formula  system  functional  remark  energy relative to the polar phase [meV per 5-atom cell]
In₂S₂Se monolayer, α-In₂Se₃ structure, sulfur-indium-sulfur-indium-selenium from the bottom  relative to the polar form with its fourfold metal at the bottom, AbCaB form (both metals sixfold, middle anion centred), on the polar lattice  DFT-LDA  not checked against measurements  55.55
α-In₂Se₃-type monolayer Ga₂Se₂Te (Se-Ga-Te-Ga-Se, bottom to top)  in a form that is polar, but stacked as AbBaC, on the polar form's lattice  r2SCAN meta-GGA  not checked against measurements; rough, as the gap is nearly or fully closed; the gap closes away from the polar form, so it's sensitive to the k-mesh; the polar form is unstable  -1.96